crystal & symmetry & system & theory & remark & result \\
\hline
In-Zn-O in the amorphous phase (In:Zn at. ratio 5:1) & - & In atom (with a share of the trapped electrons; neighbours O at 2.06, 2.15, 2.18 and 2.27 Å; nearest metal In at 2.82 Å; 2.25 Å from the defect) at an O vacancy holding one H (charge -1; as H on metal; the missing O was bonded to 3 In; nearest metals In at 1.7 Å, In at 2.0 Å, In at 2.3 Å, In at 2.9 Å and Zn at 3.4 Å) & r2SCAN & not checked against measurements; a learned potential made the glass; the structure isn't a minimum in HSE06; it may ionize in a larger cell; metals trap two of the electrons, and in HSE06 such forms are almost never as stable as charge +1; without the cell's charged background, about 0.2 eV higher per unit of positive charge; with the core hole its sign may differ & initial-state In 1s core-level shift (CLS) from the mean In binding energy in the defect-free film 0.08 eV; initial-state In 1s core-level shift (CLS) from the same atom's binding energy in the pristine structure 0.46 eV \\
Si atom adsorbed on Mo(110) at a Si precoverage of 11.4 nm⁻² & - & 1.75 nm² of surface per periodic cell & rev-vdW-DF2 & this method missed its lab check on clean surfaces & formation energy with SiH4(g) and H2(g) as reference states -0.82 eV \\
the reaction SiH3Cl* → SiH3* + Cl* on Ni/Si-terminated NiSi(111) precovered with 1.9 (EtCp) per nm² & - & 1.54 nm² cell & rev-vdW-DF2 & this method missed its lab check on clean surfaces' barriers; an adsorbed state may be short-lived & activation barrier relative to the adsorbed reactant 0.19 eV \\
a-TiSi2O6 & - & reaction Ti-O + NH3 → Ti-NH2 + H-O of one molecule with one Ti-O bond, at one 1.79 Å bond picked as typical, with the attacked Ti bonded to 4 O, and the leaving O to 1 Si and 1 Ti at an angle of 129° to the bond, in the product & r²SCAN+rVV10 & a learned potential made the glass; other bonds change too; the attacked bond doesn't fully break & internuclear distance r between the attacked titanium and the leaving oxygen 2.16 Å; d(Ti–N) between the attacked atom and the N from the molecule 2.05 Å; N(molecule)–H(transferred) distance 2.40 Å; distance between the leaving O and the transferred H 1.00 Å \\
protonolysis reaction SiF4(g) + HBr(g) → SiBrF3(g) + HF(g) & - & - & transition-state theory with Eckart tunneling on PW6B95-D3(BJ)//ωB97X-D3(BJ) & the same calculation in ωB97M-V missed its lab check on rates & log10 of the high-pressure-limit rate constant (cm³ molecule⁻¹ s⁻¹) at 100 °C -34.9; log10 of the high-pressure-limit rate constant (cm³ molecule⁻¹ s⁻¹) at 200 °C -30.1; log10 of the high-pressure-limit rate constant (cm³ molecule⁻¹ s⁻¹) at 300 °C -26.9; log10 of the high-pressure-limit rate constant (cm³ molecule⁻¹ s⁻¹) at 400 °C -24.7 \\
α-Al2O3 (0001) (hydroxylated, bridging OH: 15.3 nm⁻²) & - & Zr atom (in C9H24N3Zr; bonded to 3 N, and to 3 O of the surface) of the adsorbed product of the step O-H* + Zr(NEtMe)4 → O-Zr(NEtMe)3* + HNEtMe, surface concentration Γ = 0.73 nm⁻² & r²SCAN ΔSCF on r²SCAN+rVV10 geometries & its lab check passed, but had no case like this; its calibration, in a metal, may not carry over; the product may have lower forms; less sure for a transition metal in a compound & Zr 3d5/2 core ionization energy (relative to the vacuum level of the surface with no adsorbate, calibrated using one experimental peak) 184.42 eV \\
TiSi & Pnma & V migration by the vacancy mechanism, on Ti's site, paired with a vacancy of Ti, axes b < c < a & r2SCAN & this method missed its lab check & extrinsic diffusion activation energy (fixed vacancy concentration) 3.16 eV \\
3C-silicon carbide & F-43m & substitutional Mn impurity at the Si site, polytype 3C, defect charge -1, total spin 2, point group close to Cs & r²SCAN on HSE06 geometries & - & spin population summed over all C atoms 0.08 electrons; spin population summed over all Mn atoms 3.53 electrons; spin population summed over all Si atoms 0.39 electrons \\
the aqueous cleavage of the Si-Si bond of SiH2-Si on an edge of a ten-atom cage cut from silicon and capped with H, as on a (100) face (a cluster model of silicon) by HF & - & 3 further explicit waters, etchant at 1 mol/L, associative path & PBE0-D3(BJ)/SMD//B3LYP-D4 & this method missed its lab check; in ωB97M-V/SMD it lies below a neighboring minimum, so is no barrier from that side & Gibbs energy change at 25 °C on going from the separated reactants to transition state 1 (Si-F formation accompanied by 2 H transfers) 72.2 kJ/mol; free energy of the H-transfer transition state TS3 relative to the isolated reactants at 25 °C 94.0 kJ/mol \\
amorphous multicomponent oxide with In, Ga and Zn cations in a mole ratio of 3:2:1 & - & O atom (neighbours Ga at 1.85 Å (which has 4 O), Zn at 1.89 Å (4 O), In at 2.17 Å (6 O)), defect-free, melt-quenched sample 6, broadened by 1 eV, energy scale aligned to the experimental peak of ZnO & r²SCAN with half a core hole & such values missed their lab check; a learned potential made the glass & leading-edge position of the O K-edge XAS at σ_abs = 0.25 Mb 531.90 eV; centre of gravity of the oxygen K-edge X-ray absorption spectrum over 528–548 eV 538.84 eV; O K-edge NEXAFS peak position (1st of 2) 535.5 eV; hν at the 2nd of 2 O K-edge absorption maxima 541.8 eV \\
amorphous SiO2 with 4.1 OH/nm² & - & loss peak (mostly the symmetric C-H stretch of CH3 bonded to N) in the infrared difference spectrum (after less before, reacting groups only, field normal to the surface, 20 cm-1 line width) of the step (O)2Hf(NEtMe)2* + H2O → (O)2Hf(NEtMe)(OH)* + HNEtMe (earlier: Hf(NEtMe)4 binds at O-H and loses NEtMe as HNEtMe, then the grafted group loses NEtMe as HNEtMe to another O-H), cell covering 1.5 square nanometres & r²SCAN+rVV10 & such values missed their lab check in r2SCAN+rVV10; one small patch, and a learned potential made the glass; the product may have lower forms & ω_harm 2941 cm-1 \\
amorphous In-Ga-Zn oxide (In:Ga:Zn = 1:3:2) & - & H atom (neighbours Zn at 1.68 Å (which has 3 O), In at 2.05 Å (5 O); nearest O at 2.76 and 2.81 Å) at an O vacancy holding one H (charge +1; as H on metal; the missing O was bonded to 2 In, 1 Ga and 1 Zn; nearest metals In at 2.0 Å, Zn at 2.1 Å, In at 2.4 Å, Ga at 3.0 Å and Ga at 3.3 Å) & HSE06 on r²SCAN geometries & such values missed their lab check, which had only other elements; a learned potential made the glass & NQCC C_Q for ²H 0.047 MHz; EFG asymmetry parameter η 0.56 \\
HfSiO4 & I41/amd & P on Si's site next to a vacancy of O, charge +1 & r2SCAN & such values missed their lab check & initial-state chemical shift of the oxygen 1s binding energy for one atom 3.4 Å from the centre of the defect, referenced to the perfect lattice 0.27 eV; initial-state O 1s core-level binding-energy shift relative to the perfect crystal, averaged over 2 atoms 3.6 Å from the defect center 0.32 eV; initial-state chemical shift of the oxygen 1s binding energy for one atom 4.0 Å from the centre of the defect, referenced to the perfect lattice 0.48 eV; initial-state chemical shift of the silicon 2p binding energy for one atom 4.6 Å from the centre of the defect, referenced to the perfect lattice 0.46 eV; initial-state chemical shift of the oxygen 1s binding energy for one atom 4.7 Å from the centre of the defect, referenced to the perfect lattice 0.55 eV \\
clean RuAl(110) surface with an adsorbed Pd_2 cluster & - & most stable cluster geometry obtained, surface reaction not included & RPBE & the same calculation in r2SCAN+rVV10 missed its lab check; this method wrongly makes the bulk metal magnetic & ΔE per atom relative to bulk metal -0.17 eV \\
gaseous GaMe(SMe) & - & name: (methanethiolato)(methyl)gallium & G0W0@ωB97X-D3(BJ)//ωB97X-D3(BJ) & not checked against measurements & binding energy of occupied level 7, counted from the highest, with levels of like energy grouped 13.3 eV; binding energy of occupied level 8, counted from the highest, with levels of like energy grouped 13.8 eV; binding energy of occupied level 9, counted from the highest, with levels of like energy grouped 14.2 eV; binding energy of occupied level 10, counted from the highest, with levels of like energy grouped 14.9 eV; binding energy of occupied level 11, counted from the highest, with levels of like energy grouped 19.9 eV; binding energy of occupied level 12, counted from the highest, with levels of like energy grouped 22.2 eV \\
MoN & Pnma & Pd migration by the interstitial mechanism, axes b < c < a & RPBE on r²SCAN geometries & not checked against measurements; the perfect host can distort, which makes this less sure & migration barrier E_m (∥ [010]) 2.29 eV; migration energy for three-dimensional diffusion 2.56 eV; formation energy of the highest transition state for Pd migration, referenced to bulk Pd 9.58 eV; ΔE (true interstitial − most stable form, on a host atom's site) 1.14 eV; direct interstitial hopping barrier (no intermediate substitutional configuration) 1.63 eV \\